Relaxed structures from a DFT study of Sn(NMe2)4 adsorbed on GaN(0001), with OH on three in four of the top Ga atoms and H2O on the rest

They can include metastable forms and reference structures, such as a clean host or a free molecule. Learned potentials proposed many of the starting structures, and made any amorphous part.

A slab (C8Ga48H48N52O12Sn), relaxed in r2SCAN+rVV10 with the first 57 atoms held:
169
Lattice="11.0056 0 0 -5.5028 9.5311 0 0 0 36" pbc="T T F"
H 1.828 0.011 5
H -0.904 1.588 5.001
H 1.827 3.166 5.001
H 7.331 3.188 5
H 4.599 4.765 5.001
H 7.33 6.343 5
H 1.828 6.365 5.001
H -0.904 7.942 5.001
H 1.827 9.52 5.001
N 7.339 0.003 6.021
N 4.586 1.588 5.954
N 10.085 1.588 6.021
N 1.836 3.18 6.021
N 7.339 3.174 6.02
N -0.917 4.766 5.954
N 4.582 4.765 6.021
N -3.667 6.357 6.02
N 1.836 6.351 6.021
N -0.921 7.942 6.021
N 4.586 7.942 5.954
N -3.667 9.528 6.02
Ga 3.708 0.068 6.604
Ga 0.917 1.588 6.64
Ga 6.341 1.589 6.604
Ga 3.708 3.109 6.604
Ga -1.795 3.245 6.604
Ga 0.839 4.766 6.604
Ga 6.42 4.765 6.64
Ga -1.795 6.286 6.604
Ga 3.708 6.422 6.604
Ga 0.917 7.942 6.64
Ga 6.342 7.943 6.604
Ga 3.708 9.463 6.603
N 3.668 0 8.56
N 9.171 0 8.56
N 0.917 1.589 8.56
N 6.42 1.589 8.56
N -1.834 3.177 8.56
N 3.668 3.177 8.56
N 0.917 4.766 8.56
N 6.42 4.766 8.56
N -1.834 6.354 8.56
N 3.668 6.354 8.56
N -4.586 7.943 8.56
N 0.917 7.943 8.56
Ga 1.834 0 9.198
Ga 7.337 0 9.198
Ga -0.917 1.589 9.198
Ga 4.586 1.589 9.198
Ga 1.834 3.177 9.198
Ga 7.337 3.177 9.198
Ga -0.917 4.766 9.198
Ga 4.586 4.766 9.198
Ga -3.668 6.354 9.198
Ga 1.834 6.354 9.198
Ga -0.917 7.943 9.198
Ga 4.586 7.943 9.198
N -0.912 1.603 11.132
N 1.836 3.173 11.142
N 7.336 3.163 11.145
N -0.918 4.776 11.139
N 4.587 4.769 11.142
N 7.338 6.339 11.134
N 1.827 6.358 11.139
N -0.914 7.94 11.145
N 4.585 7.957 11.136
N -3.667 9.524 11.13
N 7.326 0 11.153
N 4.591 1.59 11.156
Ga 9.168 0.024 11.772
Ga 0.919 1.575 11.776
Ga 6.419 1.586 11.833
Ga -1.831 3.193 11.793
Ga 3.671 3.178 11.783
Ga 0.911 4.766 11.784
Ga 6.428 4.751 11.787
Ga -1.838 6.355 11.807
Ga 3.663 6.368 11.759
Ga -4.578 7.929 11.767
Ga 0.913 7.94 11.815
Ga -1.836 9.527 11.789
N 9.182 0.046 13.709
N 0.933 1.566 13.708
N -1.829 3.207 13.722
N 3.669 3.198 13.75
N 6.419 4.73 13.721
N 0.919 4.758 13.725
N 3.672 6.388 13.702
N 6.424 7.916 13.702
N -1.848 9.526 13.721
N 6.41 1.573 13.817
N -1.855 6.355 13.752
N 0.914 7.926 13.767
Ga 1.822 3.169 14.295
Ga 4.595 4.793 14.277
Ga 4.596 7.979 14.256
Ga -0.898 1.634 14.358
Ga 4.551 1.578 14.395
Ga 7.358 3.165 14.428
Ga -0.918 4.778 14.42
Ga 1.844 6.338 14.379
Ga 7.316 6.333 14.391
Ga -0.939 7.944 14.394
Ga -3.673 9.507 14.369
Ga 1.858 9.506 14.405
O 4.134 1.608 16.198
O -0.636 1.892 16.168
O 1.856 2.889 16.216
O 7.704 3.406 16.206
O -0.61 5.134 16.19
O 4.553 5.084 16.192
O 2.166 6.126 16.187
O 6.975 6.192 16.21
O -1.033 8.167 16.216
O 4.654 8.22 16.177
O -3.991 9.363 16.194
O 2.254 9.351 16.201
H 2.656 2.289 16.395
H 0.99 2.431 16.432
H 3.672 5.55 16.395
H 5.366 5.645 16.398
H 3.823 8.738 16.408
H 5.516 8.732 16.372
H 4.154 0.695 16.529
H 9.614 2.401 16.507
H 7.363 5.332 16.47
H 1.397 5.664 16.561
H -0.974 7.287 16.617
H -3.367 8.723 16.57
H 1.582 8.835 16.664
H -1.067 4.574 16.841
H 7.311 2.845 16.914
H 5.049 3.176 18
H 5.623 0.771 18.088
H 10.288 0.749 18.175
H 0.762 4.473 18.428
H -1.008 6.125 18.524
H 6.205 4.369 18.6
N 6.845 2.362 18.705
C 5.79 3.375 18.78
H -2.676 5.629 18.816
H 3.815 8.928 18.795
H 7.109 0.283 18.911
C 6.303 1.019 18.908
N -1.245 4.075 18.887
H 0.457 2.838 19.029
C 10.06 0.166 19.069
C 0.182 3.886 19.149
C -1.641 5.464 19.126
H 5.473 9.165 19.365
H 5.27 3.394 19.749
H 5.739 0.919 19.849
Sn 8.542 2.71 19.818
N 9.61 1.017 20.153
H 0.487 4.204 20.158
H -1.542 5.779 20.175
H 2.962 9.045 21.158
C 9.26 0.258 21.338
H 6.101 2.572 21.609
N 7.981 3.51 21.601
H 4.636 9.241 21.702
H -1.136 4.362 21.945
H 8.929 0.922 22.139
C 6.828 2.991 22.306
C -2.003 4 22.501
H 6.326 3.794 22.864
H 7.086 2.204 23.034
H -2.387 4.839 23.097
H -1.648 3.233 23.209

A slab (C8Ga48H48N52O12Sn), relaxed in r2SCAN+rVV10 with the first 57 atoms held:
169
Lattice="11.0056 0 0 -5.5028 9.5311 0 0 0 36" pbc="T T F"
H 1.828 0.011 5
H -0.904 1.588 5.001
H 1.827 3.166 5.001
H 7.331 3.188 5
H 4.599 4.765 5.001
H 7.33 6.343 5
H 1.828 6.365 5.001
H -0.904 7.942 5.001
H 1.827 9.52 5.001
N 7.339 0.003 6.021
N 4.586 1.588 5.954
N 10.085 1.588 6.021
N 1.836 3.18 6.021
N 7.339 3.174 6.02
N -0.917 4.766 5.954
N 4.582 4.765 6.021
N -3.667 6.357 6.02
N 1.836 6.351 6.021
N -0.921 7.942 6.021
N 4.586 7.942 5.954
N -3.667 9.528 6.02
Ga 3.708 0.068 6.604
Ga 0.917 1.588 6.64
Ga 6.341 1.589 6.604
Ga 3.708 3.109 6.604
Ga -1.795 3.245 6.604
Ga 0.839 4.766 6.604
Ga 6.42 4.765 6.64
Ga -1.795 6.286 6.604
Ga 3.708 6.422 6.604
Ga 0.917 7.942 6.64
Ga 6.342 7.943 6.604
Ga 3.708 9.463 6.603
N 3.668 0 8.56
N 9.171 0 8.56
N 0.917 1.589 8.56
N 6.42 1.589 8.56
N -1.834 3.177 8.56
N 3.668 3.177 8.56
N 0.917 4.766 8.56
N 6.42 4.766 8.56
N -1.834 6.354 8.56
N 3.668 6.354 8.56
N -4.586 7.943 8.56
N 0.917 7.943 8.56
Ga 1.834 0 9.198
Ga 7.337 0 9.198
Ga -0.917 1.589 9.198
Ga 4.586 1.589 9.198
Ga 1.834 3.177 9.198
Ga 7.337 3.177 9.198
Ga -0.917 4.766 9.198
Ga 4.586 4.766 9.198
Ga -3.668 6.354 9.198
Ga 1.834 6.354 9.198
Ga -0.917 7.943 9.198
Ga 4.586 7.943 9.198
N -0.914 1.601 11.132
N 1.837 3.17 11.139
N 7.336 3.164 11.142
N -0.919 4.775 11.145
N 4.584 4.771 11.139
N 7.34 6.344 11.134
N 1.828 6.361 11.143
N -0.911 7.941 11.148
N 4.586 7.955 11.137
N -3.667 9.523 11.13
N 4.589 1.589 11.151
N 1.825 9.524 11.152
Ga 9.169 0.021 11.777
Ga 0.918 1.573 11.776
Ga 6.42 1.58 11.818
Ga -1.832 3.187 11.792
Ga 3.672 3.177 11.779
Ga 0.917 4.764 11.777
Ga 6.425 4.756 11.775
Ga -1.838 6.362 11.808
Ga 3.664 6.37 11.767
Ga -4.579 7.932 11.773
Ga 0.913 7.94 11.829
Ga -1.836 9.526 11.792
N 9.182 0.042 13.712
N 0.93 1.563 13.705
N -1.831 3.2 13.732
N 3.673 3.197 13.745
N 6.414 4.74 13.703
N 0.931 4.752 13.717
N 3.675 6.39 13.714
N 6.424 7.921 13.71
N -1.844 9.527 13.723
N 6.415 1.571 13.784
N -1.856 6.367 13.758
N 0.916 7.926 13.791
Ga 1.828 3.161 14.287
Ga 4.596 4.791 14.279
Ga 4.598 7.982 14.273
Ga -0.898 1.624 14.374
Ga 4.565 1.58 14.381
Ga 7.348 3.169 14.381
Ga -0.906 4.787 14.373
Ga 1.846 6.335 14.394
Ga 7.311 6.337 14.39
Ga -0.935 7.951 14.426
Ga -3.666 9.508 14.378
Ga 1.857 9.518 14.423
O 4.281 1.619 16.203
O -0.573 1.855 16.181
O 1.829 2.88 16.21
O 7.49 3.35 16.209
O -0.567 4.985 16.158
O 4.533 5.048 16.204
O 2.183 6.073 16.194
O 6.994 6.153 16.204
O -1.106 8.274 16.225
O 4.638 8.252 16.196
O -3.965 9.391 16.198
O 2.327 9.459 16.19
H 2.604 2.287 16.418
H 0.941 2.409 16.393
H 7.255 5.236 16.427
H 3.628 5.499 16.39
H 5.313 5.635 16.422
H 3.804 8.798 16.399
H 5.497 8.75 16.399
H 4.325 0.687 16.49
H -1.272 2.405 16.561
H -1.282 5.42 16.633
H 1.412 5.623 16.575
H -3.268 8.864 16.619
H 6.801 2.849 16.66
H -0.802 7.577 16.837
H 1.641 9.381 16.89
H 3.583 1.681 18.402
H 5.643 1.92 18.426
H 0.248 4.855 18.443
H -2.088 5.125 18.387
H 7.414 1.904 18.481
H -2.824 6.725 18.532
H 1.861 1.39 18.623
N 6.53 0.021 18.69
N -0.722 6.686 18.732
H 3.121 9.529 18.747
C 6.506 1.469 18.918
C -2.041 6.079 18.929
H 1.312 6.158 18.975
H 2.377 7.951 18.991
C 2.846 1.28 19.095
C 0.318 5.727 19.103
C 2.283 9.012 19.229
N -2.421 9.407 19.375
Sn -0.587 8.567 19.564
H -4.418 8.87 19.722
H 6.496 1.749 19.984
H 2.846 1.902 20.006
H -2.256 5.844 19.984
H 0.219 5.367 20.139
C -3.457 8.886 20.254
H 2.388 9.149 20.315
H -3.237 7.871 20.582
H -3.591 9.504 21.157
H 1.126 6.847 21.512
N -0.304 8.388 21.582
H 4.018 0.56 21.92
C 0.762 7.62 22.188
C -0.722 9.492 22.421
H 1.623 8.244 22.477
H 5.614 0.631 22.69
H 0.407 7.121 23.102
H -1.156 9.123 23.362

A slab (C8Ga48H48N52O12Sn), relaxed in r2SCAN+rVV10 with the first 57 atoms held:
169
Lattice="11.0056 0 0 -5.5028 9.5311 0 0 0 36" pbc="T T F"
H 1.828 0.011 5
H -0.904 1.588 5.001
H 1.827 3.166 5.001
H 7.331 3.188 5
H 4.599 4.765 5.001
H 7.33 6.343 5
H 1.828 6.365 5.001
H -0.904 7.942 5.001
H 1.827 9.52 5.001
N 7.339 0.003 6.021
N 4.586 1.588 5.954
N 10.085 1.588 6.021
N 1.836 3.18 6.021
N 7.339 3.174 6.02
N -0.917 4.766 5.954
N 4.582 4.765 6.021
N -3.667 6.357 6.02
N 1.836 6.351 6.021
N -0.921 7.942 6.021
N 4.586 7.942 5.954
N -3.667 9.528 6.02
Ga 3.708 0.068 6.604
Ga 0.917 1.588 6.64
Ga 6.341 1.589 6.604
Ga 3.708 3.109 6.604
Ga -1.795 3.245 6.604
Ga 0.839 4.766 6.604
Ga 6.42 4.765 6.64
Ga -1.795 6.286 6.604
Ga 3.708 6.422 6.604
Ga 0.917 7.942 6.64
Ga 6.342 7.943 6.604
Ga 3.708 9.463 6.603
N 3.668 0 8.56
N 9.171 0 8.56
N 0.917 1.589 8.56
N 6.42 1.589 8.56
N -1.834 3.177 8.56
N 3.668 3.177 8.56
N 0.917 4.766 8.56
N 6.42 4.766 8.56
N -1.834 6.354 8.56
N 3.668 6.354 8.56
N -4.586 7.943 8.56
N 0.917 7.943 8.56
Ga 1.834 0 9.198
Ga 7.337 0 9.198
Ga -0.917 1.589 9.198
Ga 4.586 1.589 9.198
Ga 1.834 3.177 9.198
Ga 7.337 3.177 9.198
Ga -0.917 4.766 9.198
Ga 4.586 4.766 9.198
Ga -3.668 6.354 9.198
Ga 1.834 6.354 9.198
Ga -0.917 7.943 9.198
Ga 4.586 7.943 9.198
N -0.913 1.604 11.134
N 1.836 3.174 11.145
N 7.336 3.163 11.144
N -0.918 4.773 11.143
N 4.586 4.77 11.139
N 7.342 6.343 11.133
N 1.827 6.355 11.143
N -0.913 7.941 11.145
N 4.585 7.957 11.135
N -3.666 9.526 11.131
N 1.826 9.526 11.148
N 4.587 1.59 11.151
Ga 9.168 0.023 11.774
Ga 0.918 1.577 11.779
Ga 6.416 1.579 11.818
Ga -1.833 3.191 11.799
Ga 3.672 3.179 11.783
Ga 0.91 4.764 11.792
Ga 6.428 4.756 11.777
Ga -1.834 6.356 11.807
Ga 3.665 6.368 11.762
Ga -4.579 7.932 11.766
Ga 0.914 7.939 11.816
Ga -1.835 9.527 11.792
N 9.181 0.044 13.712
N 0.931 1.569 13.71
N -1.837 3.201 13.739
N 6.421 4.743 13.706
N 0.914 4.753 13.743
N 3.677 6.388 13.705
N 6.423 7.92 13.698
N -1.844 9.528 13.727
N 6.408 1.561 13.783
N 3.675 3.199 13.751
N -1.846 6.357 13.752
N 0.918 7.924 13.766
Ga 1.829 3.165 14.297
Ga 4.602 4.795 14.281
Ga 4.598 7.981 14.264
Ga -0.902 1.628 14.37
Ga 4.562 1.577 14.393
Ga 7.34 3.162 14.389
Ga -0.927 4.775 14.428
Ga 1.849 6.338 14.381
Ga 7.324 6.339 14.376
Ga -0.932 7.946 14.403
Ga -3.671 9.508 14.368
Ga 1.856 9.508 14.405
O 4.244 1.668 16.213
O -0.568 1.835 16.168
O 1.893 2.888 16.22
O 7.472 3.241 16.208
O -0.8 5.102 16.227
O 4.637 5.079 16.197
O 2.218 6.126 16.174
O 6.987 6.266 16.198
O -0.999 8.155 16.223
O 4.662 8.234 16.188
O -3.954 9.369 16.189
O 2.244 9.353 16.203
H 2.718 2.33 16.411
H 1.055 2.388 16.447
H 3.779 5.557 16.422
H 5.469 5.632 16.384
H 3.829 8.746 16.421
H 5.517 8.748 16.386
H 4.294 0.776 16.592
H 6.712 2.825 16.633
H 7.512 5.538 16.566
H 1.485 5.673 16.612
H -0.971 7.283 16.644
H -3.33 8.724 16.555
H 9.681 2.167 16.672
H 1.572 8.839 16.669
H -0.976 4.35 16.813
H 8.105 1.921 18.218
H 0.651 1.256 18.331
H 7.85 4.354 18.339
H 0.431 5.495 18.392
H 2.373 1.475 18.701
H 2.162 5.38 18.796
H 9.49 1.161 19.011
N -1.473 3.278 18.979
C 1.419 1.073 19.083
C 8.8 2.006 19.06
C -2.413 4.393 19.143
H -1.889 5.35 19.084
C 1.18 5.74 19.15
H 1.244 6.835 19.209
H -3.961 9.514 19.162
H 8.211 1.911 19.987
H 8.044 4.36 20.099
N 1.041 1.623 20.368
N 0.797 5.191 20.435
Sn -0.043 3.337 20.476
H 3.037 1.849 21.103
H 2.792 5.129 21.213
C 2.06 1.418 21.38
H 2.215 0.343 21.541
C 1.779 5.485 21.464
H 1.846 6.57 21.616
H 1.751 1.857 22.331
H 10.244 1.16 22.407
N -0.772 3.255 22.359
H 1.485 5.032 22.414
H -1.063 5.328 22.471
H 8.689 1.881 22.866
C 9.783 2.002 22.925
H -2.495 4.376 22.909
C -1.395 4.412 22.964
H -0.949 1.936 23.988
H -1.127 4.485 24.028

A slab (C8Ga48H48N52O12Sn), relaxed in r2SCAN+rVV10 with the first 57 atoms held:
169
Lattice="11.0056 0 0 -5.5028 9.5311 0 0 0 36" pbc="T T F"
H 1.828 0.011 5
H -0.904 1.588 5.001
H 1.827 3.166 5.001
H 7.331 3.188 5
H 4.599 4.765 5.001
H 7.33 6.343 5
H 1.828 6.365 5.001
H -0.904 7.942 5.001
H 1.827 9.52 5.001
N 7.339 0.003 6.021
N 4.586 1.588 5.954
N 10.085 1.588 6.021
N 1.836 3.18 6.021
N 7.339 3.174 6.02
N -0.917 4.766 5.954
N 4.582 4.765 6.021
N -3.667 6.357 6.02
N 1.836 6.351 6.021
N -0.921 7.942 6.021
N 4.586 7.942 5.954
N -3.667 9.528 6.02
Ga 3.708 0.068 6.604
Ga 0.917 1.588 6.64
Ga 6.341 1.589 6.604
Ga 3.708 3.109 6.604
Ga -1.795 3.245 6.604
Ga 0.839 4.766 6.604
Ga 6.42 4.765 6.64
Ga -1.795 6.286 6.604
Ga 3.708 6.422 6.604
Ga 0.917 7.942 6.64
Ga 6.342 7.943 6.604
Ga 3.708 9.463 6.603
N 3.668 0 8.56
N 9.171 0 8.56
N 0.917 1.589 8.56
N 6.42 1.589 8.56
N -1.834 3.177 8.56
N 3.668 3.177 8.56
N 0.917 4.766 8.56
N 6.42 4.766 8.56
N -1.834 6.354 8.56
N 3.668 6.354 8.56
N -4.586 7.943 8.56
N 0.917 7.943 8.56
Ga 1.834 0 9.198
Ga 7.337 0 9.198
Ga -0.917 1.589 9.198
Ga 4.586 1.589 9.198
Ga 1.834 3.177 9.198
Ga 7.337 3.177 9.198
Ga -0.917 4.766 9.198
Ga 4.586 4.766 9.198
Ga -3.668 6.354 9.198
Ga 1.834 6.354 9.198
Ga -0.917 7.943 9.198
Ga 4.586 7.943 9.198
N -0.913 1.599 11.133
N 1.836 3.175 11.142
N 7.336 3.164 11.143
N -0.915 4.773 11.138
N 4.585 4.77 11.142
N 7.337 6.341 11.131
N 1.828 6.361 11.146
N -0.909 7.941 11.148
N 4.585 7.955 11.136
N -3.666 9.524 11.129
N 4.59 1.592 11.153
N 1.823 9.528 11.152
Ga 9.166 0.018 11.775
Ga 0.921 1.575 11.774
Ga 6.419 1.584 11.826
Ga -1.831 3.189 11.787
Ga 3.671 3.178 11.784
Ga 0.913 4.766 11.787
Ga 6.427 4.753 11.782
Ga -1.839 6.355 11.795
Ga 3.665 6.369 11.768
Ga -4.58 7.932 11.768
Ga 0.916 7.943 11.83
Ga -1.835 9.529 11.789
N 3.659 0.001 13.721
N 9.174 0.034 13.709
N 0.936 1.567 13.702
N -1.827 3.199 13.719
N 6.421 4.736 13.715
N 0.92 4.758 13.734
N -1.856 6.351 13.73
N 3.676 6.388 13.714
N 6.424 7.921 13.702
N 6.411 1.579 13.8
N 3.669 3.198 13.751
N 0.921 7.932 13.795
Ga -0.897 1.619 14.346
Ga 1.823 3.165 14.301
Ga 4.598 4.79 14.283
Ga 4.599 7.981 14.271
Ga 4.559 1.58 14.391
Ga 7.362 3.17 14.396
Ga -0.918 4.779 14.396
Ga 1.849 6.337 14.398
Ga 7.322 6.34 14.382
Ga -0.945 7.94 14.385
Ga -3.669 9.51 14.373
Ga 1.855 9.526 14.436
O -0.579 1.841 16.14
O 4.244 1.65 16.212
O 1.874 2.869 16.223
O 7.665 3.335 16.21
O -0.723 5.081 16.2
O 4.594 5.052 16.201
O 2.203 6.051 16.186
O 6.961 6.223 16.198
O -1.161 8.078 16.194
O 4.661 8.251 16.194
O -3.948 9.366 16.197
O 2.324 9.516 16.211
H 2.685 2.302 16.417
H 1.023 2.384 16.445
H 3.706 5.502 16.413
H 5.398 5.633 16.396
H 5.53 8.747 16.387
H 3.849 8.798 16.427
H 7.39 5.409 16.512
H -3.301 8.73 16.543
H 4.296 0.758 16.588
H 9.614 2.136 16.573
H 1.455 5.604 16.609
H -1.065 7.191 16.575
H 6.973 2.932 16.748
H -1.278 4.485 16.715
H 7.154 0.045 16.914
H 5.431 2.776 18.231
H 1.088 7.613 18.162
H 9.128 0.859 18.272
H -1.038 8.847 18.289
H 6.408 4.238 18.533
H -1.107 2.382 18.768
N 6.342 0.034 18.911
H 2.526 8.287 18.932
H -0.291 0.839 19.048
C 5.642 3.566 18.957
C 1.438 8.226 19
H 4.422 0.915 19.055
C 9.731 1.328 19.053
H 4.722 4.159 19.052
C -0.616 9.458 19.091
H 1.179 7.701 19.934
H -0.892 8.987 20.049
N 6.017 3.019 20.243
N 9.094 1.188 20.345
Sn 7.063 1.284 20.398
H 7.117 4.73 20.904
H -1.008 2.933 21.189
C 6.305 4.054 21.218
C 9.832 1.863 21.397
H 5.412 4.674 21.38
H -0.185 1.399 21.514
H 6.58 3.612 22.178
N 6.656 0.707 22.29
H 4.819 1.715 22.343
H 9.306 1.779 22.35
H 2.835 8.99 22.399
H 4.717 0.01 22.824
H 1.316 8.19 22.848
C 5.345 0.914 22.867
C 1.874 9.139 22.896
H 5.429 1.2 23.925
H 2.072 9.344 23.958
